Calculated properties

Calculations on the etch step (*N)2(*NH)SiF + HF(g) → (*N)(*NH)SiF2 + *NH (HF breaking the Si-N back bond (to *N)) on β-Si3N4(0001) with 6.0 NH2 and 6.0 NH per nm² (1.50 nm² cell) with HSE06-D3(BJ)//r2SCAN+rVV10 (remark: r2SCAN+rVV10 missed its lab check on barriers) yield an activation barrier (from the adsorbed state) of 1.41 eV, a transition-state energy (relative to the separated reactants) of 0.69 eV and a reverse barrier of 0.49 eV.
Calculations on V_O–N complex near the a-Al2O3/a-InGa3Zn2O8 interface (0.7 Å into the amorphous Al2O3 from interface 1) with hybrid DFT (HSE06) (remark: one site in one model; shallow levels aren't counted; the passivant doesn't stay bonded at the defect; includes a wider rearrangement of the stack; a more oxidized form may be more stable; a charge that is stable in HSE06 wasn't tried in r2SCAN) yield a stable charge with the Fermi level at the VBM of amorphous InGa3Zn2O8 of 5 e.
Calculations on the yttrium-hydrogen pair (Y_{Al}–H_{i}) in aluminium nitride (charge +1, Cs symmetry, local vibrational mode: the 3rd highest of 4, a bend or wag of H across its bond to N) with HSE06 at r2SCAN's lattice yield a harmonic wavenumber of 978 cm-1.
With rev-vdW-DF2//r2SCAN+rVV10, we obtain for the removal of one surface atom as SiBr3(g) on HBr-covered Si(100), 6.8 molecules/nm² adsorbed on the clean p(2×2) buckled-dimer reconstruction (1.18 nm² cell) (remark: not checked against measurements; a rebuilt layer, which a real surface needn't reach; an upper bound) a removal energy (at the easiest site found, with any ligands taken from the surface) of 2.99 eV.
With DLPNO-CCSD(T)/CBS//B3LYP-D4 plus ωB97M-V/SMD solvation with no outer waters and a literature proton hydration energy, we obtain for the loss of H⁺ and H2O from the neutral complex [GaF3(H2O)3] to form [GaF3(OH)(H2O)]⁻ in water (remark: the same calculation in ωB97M-V/SMD missed its lab check; the method's mean absolute error on like measurements is 4.4 log units) a pKa at 25 °C of 2.1.
With DFT (r2SCAN), we obtain for an O atom (bonded to 2 Ga and 1 Zn; 3.59 Å from the defect) at an O vacancy (charge +2; the missing O was bonded to 2 Ga and 2 Zn; nearest metals Ga at 2.1 Å, Zn at 2.2 Å, Ga at 2.4 Å, Ga at 3.5 Å and Zn at 3.5 Å) in amorphous Ga-Zn oxide (Ga:Zn = 2:1) (remark: not checked against measurements; a learned potential made the glass; includes a lasting rearrangement of the glass; without the cell's charged background, about 0.2 eV higher per unit of positive charge; with the core hole its sign may differ) an initial-state O 1s binding-energy shift (relative to its element's mean in the defect-free film) of 0.18 eV and an initial-state O 1s binding-energy shift (relative to the same atom without the defect) of -0.31 eV.
Calculations on a neutral Ca atom on Al's site in clean AlN(11-20) (1.07 nm² cell) with RPBE//r2SCAN+rVV10 (remark: r2SCAN+rVV10 missed its lab check; includes a rearrangement of the surface) yield a segregation energy from the fifth atomic layer to the top atomic layer (negative if favourable) of -3.08 eV, a segregation energy from the fifth atomic layer to the second atomic layer (negative if favourable) of -0.78 eV, a segregation energy from the fifth atomic layer to the third atomic layer (negative if favourable) of -0.28 eV and a segregation energy from the fifth atomic layer to the fourth atomic layer (negative if favourable) of -0.11 eV.
Calculations on the reaction Ni(tmeda)Cl2* + Al(CH3)2Cl* → Ni(tmeda)Cl* + Al(CH3)2Cl2* on Al-terminated Ni2Al3(10-11) (tmeda: tetramethylethylenediamine) with harmonic transition-state theory on rev-vdW-DF2 (remark: this method missed its lab check on barriers; only an estimate, as no saddle converged; further bonds break past the saddle) yield a log10 of the forward rate constant in s⁻¹ (200 °C, per site at unit coverages) of 8.4, a log10 of the forward rate constant in s⁻¹ (300 °C, per site at unit coverages) of 9.1, a log10 of the forward rate constant in s⁻¹ (400 °C, per site at unit coverages) of 9.6 and a log10 of the backward rate constant in s⁻¹ (300 °C, per site at unit coverages) of 5.8.
Calculations on the Ge–O cleavage reaction GeF3–OSi(OH)3 + HF + H3O⁺ in water (germanium silicate cluster model) (3 further explicit waters, etchant at 1 mol/L, its parts already together, associative path) with ωB97M-V/SMD//B3LYP-D4 (remark: this method missed its lab check) yield a Gibbs energy barrier at 25 °C (largest rise from the reactants or any minimum reached first) of 38.1 kJ/mol and a log10 of the Eyring rate per bond in s⁻¹ (25 °C, 1 mol/L of preassociated etchant) of 6.1.
With HSE06-D3(BJ)//r2SCAN+rVV10, we obtain for the reaction O-H* + SnBr4 → O-SnBr3* + HBr (first ligand exchange) on bixbyite In2O3(111) with a bridging hydroxyl coverage of 3.4 OH/nm² (1.78 nm² cell) (remark: r2SCAN+rVV10 missed its lab check on barriers; a lower path may exist; the saddle may be that of another motion) an activation barrier (from an intermediate) of 1.91 eV, a transition-state energy (relative to the separated reactants) of -0.75 eV, a reverse barrier (from an intermediate) of 1.04 eV and an overall barrier (largest rise from any state to a later one, desorption included) of 2.37 eV.
Calculations on a Ga atom (bonded to 4 O; 2.97 Å from the defect) at interstitial H (charge -1; as H on metal; nearest metals Ga at 1.6 Å, Ga at 2.1 Å, In at 2.9 Å, Ga at 3.0 Å and Ga at 3.0 Å) in amorphous In-Ga-O with In:Ga = 1:5 with HSE06 on r2SCAN geometries (remark: such values missed their lab check; a learned potential made the glass; usually not the lowest form at this charge; the sign means little, as η is near 1) yield a quadrupole coupling C_Q of ⁷¹Ga of -11.3 MHz.
With r2SCAN+rVV10, we obtain for the band of the antisymmetric deformation of CH3 bonded to Al and Ir (the lower in wavenumber of 2 such; one mode per cell) at the reacting site before the step Cl* + AlMe2* → AlMe2Cl (earlier: AlMe2Cl monomer dissociates at its bond to Cl) on clean Ir(111) surface (1.0 nm² cell) (remark: not checked against measurements) an infrared intensity (per cell, field normal to the surface) of 0.0 km/mol.
Calculations on an As dangling bond (backed by one As, one Ga and one In) with added Br near the interface of Al2O3 on As-terminated In0.5Ga0.5As(001) (0.9 Å into the In0.5Ga0.5As from interface 1, the upper As-terminated (001) face of In0.5Ga0.5As against Al2O3) with DFT (r2SCAN) (remark: one site in one model; the site was built around H, so may be tight; a lower structure may be missing; the passivant also bonds to other atoms; not checked against measurements) yield a binding energy (positive if bound) relative to a free Br atom (Fermi level at the VBM of In0.5Ga0.5As) of 2.09 eV, a binding energy (positive if bound) relative to a free Br atom (Fermi level at mid-gap of In0.5Ga0.5As) of 2.00 eV and a binding energy (positive if bound) relative to a free Br atom (Fermi level at the CBM of In0.5Ga0.5As) of 1.90 eV.
With DFT (r2SCAN), we obtain for a Ga atom (bonded to 4 O; 3.36 Å from the defect) at an O vacancy holding two H (charge +2; as one H on metal and a hydroxyl; the missing O was bonded to 2 Ga and 1 Zn; nearest metals Ga at 1.5 Å, Zn at 2.4 Å, Ga at 2.5 Å, Zn at 3.1 Å and Zn at 3.3 Å) in amorphous Ga-Zn-O with Ga:Zn = 1:1 (remark: such values missed their lab check; a learned potential made the glass) a quadrupole coupling C_Q of ⁷¹Ga of 15.4 MHz and a field-gradient asymmetry η of 0.51.
With DFT (r2SCAN), we obtain for osmium at the titanium position in rutile titania (net spin 0 μB at charge +4 and 1 μB at charge +3) (remark: an unsure charge correction; depends on the cell's size; such values missed their lab check) an emission width at 0 K (electron capture at charge +4) of 0.51 eV.
Calculations on the reaction AsH3(g) → AsH2* + H* (dissociative adsorption) at two atoms of one trimer (bare As and bare As) on clean InAs(111)B(2×2) slab (1.92 nm² cell) with transition-state theory on HSE06-D3(BJ)//r2SCAN+rVV10 (remark: r2SCAN+rVV10 missed its lab check on barriers) yield a log10 of the rate of crossing the barrier in s⁻¹ (from the gas at 1 Torr, per free site, 400 °C) of -8.5, a log10 of the rate of crossing the barrier in s⁻¹ (from the gas at 1 Torr, per free site, 550 °C) of -6.3, a log10 of the rate of crossing the barrier in s⁻¹ (from the gas at 1 Torr, per free site, 700 °C) of -4.7, a log10 of the rate constant of crossing the barrier in s⁻¹ (from the adsorbed state, 400 °C) of -1.8, a log10 of the rate constant of crossing the barrier in s⁻¹ (from the adsorbed state, 550 °C) of 0.9 and a log10 of the rate constant of crossing the barrier in s⁻¹ (from the adsorbed state, 700 °C) of 2.7.
Calculations on the lutetium-sulfur pair (Lu_{Hf}–S_{O}) in monoclinic hafnium dioxide (in its lowest form at each charge) with hybrid DFT (HSE06) (remark: not checked against measurements) yield a relaxation volume (charge -1, Fermi level at the valence band top) of 8.3 Å³, a relaxation volume (charge -1, Fermi level at the conduction band bottom) of 8.2 Å³, a slope of the formation energy with tensile biaxial strain in the (001) plane (charge -1, Fermi level at the valence band top) of -407 meV/% and a slope of the formation energy with tensile strain under uniaxial stress along [100] (charge -1, Fermi level at the valence band top) of -72 meV/%.
Calculations on decomposition of adsorbed Si(CH3)2 to adsorbed SiCH3 and adsorbed CH3 on the Pt(111) surface with optB88-vdW//rev-vdW-DF2 (remark: not checked against measurements) yield a reaction energy (each species adsorbed separately) of -0.41 eV.
With DFT (r2SCAN), we obtain for an O atom (bonded to 3 Ga; 2.83 Å from the defect) at an O vacancy with one H 2.5 Å away (charge -1; as H on metal; the missing O was bonded to 1 In and 2 Zn; the metals nearest to the vacant site are Zn at 1.2 Å, In at 1.9 Å, Zn at 2.8 Å, Ga at 3.1 Å and Ga at 3.4 Å) in a-InGaZnO4 at a low density of 5.24 g/cm³ (remark: such values missed their lab check; a learned potential made the glass; metals trap two of the electrons, and in HSE06 such forms are almost never as stable as charge +1) a quadrupole coupling C_Q of ¹⁷O of 5.43 MHz and a field-gradient asymmetry η of 0.07.
With PBEsol on r2SCAN geometries, we obtain for migration of the vanadium interstitial in titanium tantalum nitride TiTaN2 (space group #141) (an ordered alloy) (remark: not checked against measurements) a migration barrier (in all three dimensions) of 0.75 eV and a solution energy at the highest saddle (against bulk V) of 7.47 eV.
With B3LYP-D4/C-PCM, we obtain for the second activated complex formed as HF acts with H3O⁺ to break the Ge–Si bond of GeH(SiH3)2-SiH3 (a cluster mimicking SiGe) in aqueous solution (3 further explicit waters, etchant at 1 mol/L, its parts already together, dissociative path; at this point: Ge-F forms) a Ge-Si distance (bond to the leaving group) of 3.368 Å, a magnitude of the imaginary frequency of 135 cm-1, a Ge-F distance (forming bond) of 2.451 Å and an angle between the forming bond and the bond to the leaving group of 55 degrees.
Calculations on Pt_6 on clean RuAl(110) (lowest form found, unreacted with the surface) with DFT (PBEsol) (remark: the same calculation in r2SCAN+rVV10 missed its lab check; a larger cell may hold a lower, longer shape; the program warned about an electronic state) yield a binding energy per atom against free atoms (positive if bound) of 6.38 eV.
Calculations on the removal of one surface atom as GaBr3(g) on initially bare GaN(10-10), after adsorbing 4.1 HBr per nm² (0.99 nm² cell) with RPBE//r2SCAN+rVV10 (remark: not checked against measurements; an upper bound) yield a removal energy (at the easiest site found, with any ligands taken from the surface) of 6.48 eV.
With DD-PBE0 on HSE06 geometries, we obtain for manganese at the hafnium position in hafnium zirconate (space group #7) (polar orthorhombic phase, Hf and Zr in alternate (001) planes, charge -2, spin 5/2, about C1 symmetry, nucleus: Zr with 7 O at 2.06 to 2.26 Å, 3.43 Å from the atom with the most spin) (remark: hardly checked against measurements for such a metal; the isotropic part is numerically unsure by about 3 MHz; the isotropic part lacks core polarization) an isotropic ⁹¹Zr hyperfine coupling a of -0.30 MHz.